Compound & Case & Method & Remark & Harmonic wavenumber (intensity-weighted mean) [cm-1] & Harmonic wavenumber with D in place of H [cm-1] \\
\hline
OH-terminated α-cristobalite SiO$_2$(101) with 4.9 single Si-OH groups per nm² & band of the Si-O stretch of OH bonded to Si (mixed with the bend of OH bonded to Si; motion of the slab's own bonds; 7 modes per cell) at the reacting site before the step O-H* + Si(nPr)(OMe)3 → O-Si(OMe)3* + C3H8, 1.6 nm² surface cell & r²SCAN+rVV10 & such values missed their lab check in r2SCAN+rVV10 & 918 & 879 \\